MACE-MPA-0 (machine-learned potential) gives In4Ga2P3As3 (Cm, no. 8) (-2.25% uniaxial strain parallel to [001]) an energy difference ΔE with respect to the unstrained lattice of 3.147 meV per atom and a uniaxial stress (tension positive) of -1.726 GPa. DFT (PBEsol) predicts that Th2CeO6 (Immm, no. 71) (+1.6% [001] uniaxial strain, lateral dimensions fixed) has an energy difference ΔE with respect to the unstrained lattice of 3.363 meV per atom and a uniaxial stress (tension positive) of 4.719 GPa. DFT (LDA) gives AlBAs2 (R3m, no. 160) (+1.5% uniaxial strain parallel to [0001]) an energy difference ΔE with respect to the unstrained lattice of 2.689 meV per atom and a uniaxial stress (tension positive) of 3.214 GPa. DFT (PBEsol) gives wurtzite GaN (P63mc) (+2.4% biaxial strain in the (11-20) plane) an energy difference ΔE with respect to the unstrained lattice of 14.17 meV per atom.